Computed values

| formula | symmetry | system | theory | remark | result |
|---|---|---|---|---|---|
| gas-phase ligand exchange between TiF₄ and Al(CH₃)₃ to form Ti(CH₃)F₃ and Al(CH₃)₂F | - | - | CCSD(T)//ωB97X-D3(BJ) | not checked against measurements | ΔH of reaction at 298 K -23.0 kJ/mol |
| amorphous In-Ga-Zn oxide (In:Ga:Zn = 1:3:2) | - | In atom (bonded to 5 O; 3.14 Å from the defect) at interstitial H (charge -1; as a hydroxyl; nearest metals Ga at 2.4 Å, Zn at 2.7 Å, Ga at 2.9 Å, In at 3.1 Å and In at 3.2 Å) | r2SCAN meta-GGA | not checked against measurements; a learned potential made the glass; metals trap two of the electrons, and in HSE06 such forms are almost never as stable as charge +1; includes a lasting rearrangement of the glass; without the cell's charged background, about 0.2 eV higher per unit of positive charge; with the core hole its sign may differ | initial-state ΔBE(In 1s) vs. the In mean in the defect-free film 0.36 eV; initial-state chemical shift of the In 1s XPS binding energy from the same atom's defect-free value 0.13 eV |
| wurtzite AlN with Ca on 25% of the cation sites and Ta on 12.5% of the cation sites | - | stress-free, one quasi-random Al30Ca12Ta6N48 cell | r2SCAN+rVV10 | - | effective coordination number of nitrogen 3.3; mean bond length around N 1.940 Å |
| Si replacing Ni at the (111) twin boundary in NiSi with the MnP structure | - | one antisite atom per 1.14 nm², most stable site | r2SCAN meta-GGA | - | d_min(Si-Ni) at the antisite atom 2.26 Å; nearest-neighbour Si-Si distance of the antisite atom 2.49 Å; QTAIM charge of the Si antisite atom 0.28 e; Voronoi volume at the Si antisite site 13.6 Å^3 |
| monoclinic HfO2 | P21/c | interstitial B, charge +2, spin 1/2, about C1 symmetry, nucleus: O with 4 Hf at 2.08 to 2.27 Å, 2.43 Å from the atom with the most spin | r2SCAN on HSE06 geometries | this charge is never the stable one | ¹⁷O C_Q -1.30 MHz; Voronoi spin population of the atom 0.059 electrons |
| a-InGaZnO₄ at a low density of 4.75 g/cm³ | - | O atom (of a hydroxyl; neighbours In at 2.12 Å (which has 5 O), In at 2.40 Å (5 O); H at 0.979 Å; 0.98 Å from the defect) at interstitial H (charge +1; as a hydroxyl; nearest metals In at 2.6 Å, In at 2.6 Å, In at 3.0 Å, Ga at 3.0 Å and Zn at 3.3 Å) | r2SCAN ΔSCF | a learned potential made the glass; without the cell's charged background, about 0.2 eV higher per unit of positive charge | E_B(O 1s) − ⟨E_B(O 1s, defect-free film)⟩ 1.38 eV |
| zircon (ZrSiO₄) | - | substitutional gold on the silicon site (AuSi) | r2SCAN with HSE06 band edges | - | E_ZPL (hole capture, initial charge -2) 3.50 eV; reorganisation energy λ for hole capture by a centre of charge -2 1.02 eV; average phonon energy for hole capture in charge state -2 66 meV; ΔE_b (classical, nonradiative hole capture, q = -2) 1.50 eV; emission linewidth at 300 K for hole capture by the -2 charge state 0.66 eV |
| wurtzite-type AlN with beryllium substituted on 8.33% and hafnium on 8.33% of the cation sites | - | fully relaxed, single Al₄₀Be₄Hf₄N₄₈ SQS, single domain | DFT-LDA | not checked against measurements | elastic constant C11 360 GPa; elastic constant C12 145 GPa; elastic constant C13 126 GPa; elastic constant C33 297 GPa; elastic constant C44 107 GPa |
| gas-phase dissociation SnF4(OMe2) → SnF4 + Me2O | - | - | ωB97M-V//ωB97X-D3(BJ) | not checked against measurements | BDE(0 K) 0.92 eV |
| OH adsorbed on the N-terminated (10-11) surface of ε-TaN | - | - | optB88-vdW//rev-vdW-DF2 | the same calculation in rev-vdW-DF2 missed its lab check | formation energy (reference species: H₂O(g), H₂(g)) -2.21 eV |
| bare (111) face of copper | - | TiBr4 adsorbed, surface cell area 0.88 nm², p = 10 Pa | transition-state theory on r2SCAN+rVV10 | - | log₁₀ of the equilibrium fractional surface coverage of the undissociated molecule at 250 °C, reactions excluded 0.0 |
| gas-phase dissociative ionization e⁻ + Me-amd → CH3NC(CH3)NCH2 + H⁺ + 2 e⁻ | - | parent molecule: the neutral radical of the N,N'-dimethylacetamidinato ligand | r2SCAN-D4//ωB97X-D3(BJ) | not checked against measurements | thermochemical onset at 0 K 15.56 eV |
| Si(100)-(2×1) with the dangling bond of every dimer atom saturated by one F | - | Cl atom (bonded to Si of the surface) of reacted ZrCl4 (split into Cl3FZr (with F from the slab, on F) and Cl (on Si)), areal coverage of 0.85 per square nanometer | r2SCAN+rVV10 | other products may be lower | Cl–Si bond length to the surface 2.05 Å; z − z(top heavy atom of the adsorbate-free surface) 0.4 Å |
| amorphous In-Ga oxide (In:Ga = 1:5) | - | O atom (bonded to 1 In and 3 Ga; 2.52 Å from the defect) at an O vacancy (charge +2; the missing O was bonded to 2 In and 2 Ga; nearest metals Ga at 2.0 Å, In at 2.4 Å, In at 3.0 Å, Ga at 3.1 Å and In at 3.3 Å) | r2SCAN meta-GGA | such values missed their lab check; a learned potential made the glass; includes a lasting rearrangement of the glass | ¹⁷O quadrupole coupling constant (C_Q) 4.41 MHz; quadrupolar asymmetry parameter η_Q 0.53 |
| gaseous AsO(OH) | - | name: hydroxooxoarsenic | binary-encounter-Bethe (BEB) theory on Hartree-Fock orbitals with an ωB97M-V threshold | not checked against measurements | electron-impact TICS at 100 eV 6.18 Å²; electron-impact TICS at 200 eV 5.16 Å²; electron-impact TICS at 500 eV 3.15 Å²; electron-impact TICS at 1000 eV 1.94 Å² |
| bare C54-TiSi2(001) | - | reaction H2 → H* + H*, 1.57 nm² cell | rev-vdW-DF2//r2SCAN+rVV10 | r2SCAN+rVV10 missed its lab check on barriers; the slab has a lower form | E_a from the adsorbed state 0.41 eV; transition-state energy relative to the separated reactants 0.02 eV |
| all-amorphous HfO₂-on-InGa₃Zn₂O₈ stack | - | O atom (bonded to 3 Hf at 2.02 to 2.29 Å; 2.1 Å from the defect's centre; 5.6 Å into the amorphous HfO2 from the interface) at an O vacancy (charge +2; 5.8 Å into the amorphous HfO2 from the interface) in a stack | PBEsol ΔSCF on HSE06 geometries | atoms' shifts narrowly missed their lab check; one small model of the interface | change in the same atom's O 1s binding energy on introducing the defect 0.51 eV; initial-state O 1s binding energy shift relative to the same atom in the defect-free structure 0.54 eV; final-state component of the O 1s CLS vs. the same atom in the defect-free cell -0.03 eV |
| one H2O molecule on free-standing graphene with a divacancy whose 4 rim atoms are replaced by O | - | - | transition-state theory on r2SCAN+rVV10 | not checked against measurements; rough, by a factor of ten or more; no tunnelling | common logarithm of the passage rate in s⁻¹ through one opening from gas at 1 bar and 25 °C -65.9; decadic logarithm of the pre-exponential factor for sheet penetration (s⁻¹ per opening, free-gas reference at 1 bar, 25 °C) 2.9; common logarithm of the passage rate in s⁻¹ through one opening from gas at 1 bar and 400 °C -26.4; decadic logarithm of the pre-exponential factor for sheet penetration (s⁻¹ per opening, free-gas reference at 1 bar, 400 °C) 4.1 |
| bare AlN(10-10) | - | band of the rock of CH3 bonded to Si (mixed with the rock of CH3 bonded to Al and Si; the 2nd highest in wavenumber of 3 such; 2 modes per cell) at the reacting site after the step SiMe3(NMe2) → SiMe3* + NMe2*, slab model with a cell area of 0.9 nm² | rev-vdW-DF2 | the product may have lower forms | mean harmonic wavenumber weighted by IR intensity 809 1/cm |
| Ruddlesden-Popper Sr4Ti3O10 | - | (001) film clamped to the lattice of SrVO3, space group Cmce, the ideal Ruddlesden-Popper cell's axes a ≤ b | DFT-LDA | the same calculation in PBEsol on the r2SCAN+rVV10 structure missed its lab check | optical relative permittivity parallel to a 5.82; ε_∞ along b 5.82; clamped-ion dielectric constant in the c direction 5.48 |
| gaseous TaS | - | name: tantalum monosulfide | CCSD(T)//ωB97X-D3(BJ) | not checked against measurements; includes a large, rough spin-orbit shift | VDE (anion) 1.26 eV |
| HF₂⁻-induced splitting of SiF₃-SnH₃ (SiGeSn model cluster) at its Si–Sn bond under aqueous conditions | - | associative pathway, 3 additional explicit waters, etchant concentration 1 mol/L | ωB97M-V/C-PCM//B3LYP-D4 | this method missed its lab check; no saddle was found, so a constrained structure stands in for it | activation free energy from the separated reactants to the first transition state (Si–F bond formation) at 25 °C 30.0 kJ/mol |
| process e⁻ + PH₂(SiH₃) → PH₂⁻ + SiH₃ (DEA, gas phase) | - | - | PBE0-D3(BJ)//ωB97X-D3(BJ) | not checked against measurements | thermochemical onset at 0 K 1.81 eV |
| interstitial N at the coincidence interface of Al-terminated θ-CuAl2(001) with O-terminated α-quartz SiO2(0001) | - | Γ = 1/1.08 atoms/nm², 3:5 interface supercell, twisted by 15°, SiO₂ lattice strained 3.5% and -0.4% | RPBE | the same calculation in r2SCAN missed its lab check; an idealized interface, with no sites tried inside the SiO2; the partner has distorted; the conductor would break within itself first; the fracture surfaces are metastable; the bare oxygen-rich face may have a lower form | change in Griffith work of interfacial separation per solute atom (Rice-Wang, negative if embrittling), solute on the CuAl₂ fracture surface 0.28 eV |